Simulation summary

Compound, Symmetry, System, experiment, Theory, Remark, Result
"amorphous multicomponent oxide with In, Ga and Zn cations in a mole ratio of 4:2:3", -, "Ga atom (with a share of the trapped electrons; neighbours O at 1.90, 1.93 and 2.04 Å; nearest metal Zn at 2.60 Å; 1.69 Å from the defect) at an O vacancy (charge 0; the missing O was bonded to 1 In, 1 Ga and 1 Zn; nearest metals Ga at 1.7 Å, Zn at 1.9 Å, In at 2.4 Å, Zn at 3.0 Å and Zn at 3.5 Å)", -, LAK ΔSCF on r2SCAN geometries, not checked against measurements; a learned potential made the glass, Ga 2p binding energy relative to the average for gallium in the defect-free film -0.72 eV
HfZrO4, P21, "Pb on Hf's site, an ordered alloy, in the growth that favours it most, with chemical potentials relative to the elements of -1.39 eV for Pb and -9.21 eV for Hf", -, r2SCAN with HSE06 band edges, not checked against measurements, "E_f(q = 0, E_F = E_VBM) 1.00 eV; E_f(q = -1, E_F = E_VBM) 4.11 eV; E_f(q = -2, E_F = E_VBM) 6.97 eV; energy of defect formation with the Fermi level at the gap centre 1.00 eV"
hexagonal La2O3, P-3m1, "Ge on La's site next to Ge on La's site, charge -1, spin 1/2, about C1 symmetry, nucleus: O with 1 Ge at 1.82 Å and 3 La at 2.51 to 2.74 Å, 1.82 Å from the atom with the most spin", -, HSE06, this charge is never the stable one, principal component of A(¹⁷O) with the smallest absolute value -33.4 MHz; oxygen-17 hyperfine interaction tensor eigenvalue with the middle absolute value -33.6 MHz; ¹⁷O HFC principal value A_ii (greatest in magnitude) -87.4 MHz; core contribution to the ¹⁷O Fermi contact term 14.3 MHz
diamond cubic Si, Fd-3m, "Bi on Si's site next to Zn on Si's site, charge 0, spin 1/2, about Cs symmetry, nucleus: Si with 4 Si at 2.35 to 2.36 Å, 3.76 Å from the atom with the most spin", -, r2SCAN on HSE06 geometries, probably depends on the cell's size, Voronoi spin population of the atom 0.029 electrons
gas-phase oxygen transfer Rh(Me-amd)(CO)2 + N2O → RhO(Me-amd)(CO)2 + N2, -, "Me-amd: N,N'-dimethylacetamidinate", -, ωB97X-D3(BJ), "a species has a lower, rearranged form", "newly formed Rh–O bond distance in product 1 1.78 Å; Mayer bond order of the first product's new rhodium–oxygen bond 1.49; q_Rh (Hirshfeld, product 1) 0.43 e"
3C-SiC, -, "boron at the silicon position (B_Si), net spin 1 μB at charge 0 and 0 μB at charge -1", "SiC (3C, F-43m): defect level above the valence band 0.3 eV (for B, acceptor, shallow boron level), defect level above the valence band 350 meV (for B, shallow acceptor, Si site)", HISS, this method missed its lab check, (0/1-) defect level above the top of the valence band 0.78 eV; (0/1-) defect level below the bottom of the conduction band 1.97 eV
amorphous indium-gallium oxide (1:1 In:Ga), -, "O atom (bonded to 2 In and 1 Ga; 2.31 Å from the defect) at interstitial H (charge -1; as a hydroxyl; nearest metals Ga at 2.6 Å, In at 2.7 Å, In at 2.9 Å, In at 2.9 Å and Ga at 2.9 Å)", -, HSE06 on r2SCAN geometries, "such values missed their lab check; a learned potential made the glass; metals trap two of the electrons, and in HSE06 such forms are almost never as stable as charge +1", electric quadrupole coupling constant C_Q of the O-17 nucleus 6.07 MHz
monoclinic Ga2O3, -, "titanium–silicon defect pair (Ti_Ga–Si_Ga), charge +1, spin 1/2, on the Ga site with 4 O at a mean 1.84 Å and the Ga site with 6 O at a mean 2.00 Å, about Cs symmetry, nucleus: Ga with 4 O at 1.82 to 1.86 Å, 3.3 Å from the atom with the most spin, mean of 2 alike", -, r2SCAN on HSE06 geometries, "rough, as it's sensitive to the k-mesh; the isotropic part lacks core polarization; in a test radical the isotropic part was over 25% off the all-electron value", "gallium-69 contact hyperfine constant 47.2 MHz; b(⁶⁹Ga) (axial hf term, A∥ = a + 2b) 1.33 MHz"